First-principles data

IrF(ads) → Ir(ads) + F(ads) on O-covered Ir(211) (11.0 O atoms/nm²) (1.09 nm² cell) was studied in harmonic transition-state theory on RPBE//rev-vdW-DF2 (remark: the layer rearranges into a higher form than its reference, and a lower one may exist; an adsorbed state may be short-lived; the barrier may be too high, as the path starts above the reactants' lowest state; the search may have missed a lower arrangement of the layer), where its log10 of the backward rate constant in s⁻¹ (300 °C, per site at unit coverages) equals 6.4.

Within harmonic transition-state theory on rev-vdW-DF2, TiF₄* + AlI₃* -> AlFI₃* + TiF₃* on γ-TiAl(110) with Al termination (remark: this method missed its lab check on barriers; a reactant or product has no intact minimum) is found to have a log10 of the backward rate constant in s⁻¹ (300 °C, per site at unit coverages) of 3.5.

the reaction Ru(dmbd)(CO)2* → Ru(CO)2* + dmbd* on Ru(10-15) (dmbd: 2,3-dimethylbutadiene) was studied in harmonic transition-state theory on optB88-vdW//rev-vdW-DF2 (remark: the same calculation in rev-vdW-DF2 missed its lab check on barriers), where its log10 of the backward rate constant in s⁻¹ (300 °C, per site at unit coverages) equals 6.4.

fluorine-assisted abstraction N₂H₄* + F* → NH₂NH* + HF* on Mo(110) precovered with 10.7 F per nm² (1.12 nm² cell) was studied in harmonic transition-state theory on optB88-vdW//rev-vdW-DF2 (remark: the same calculation in rev-vdW-DF2 missed its lab check on clean surfaces' barriers; an adsorbed state may be short-lived; the layer has a lower arrangement that the search missed; the layer rearranges into a higher form than its reference, and a lower one may exist), where its log10 of the backward rate constant in s⁻¹ (300 °C, per site at unit coverages) equals 6.3.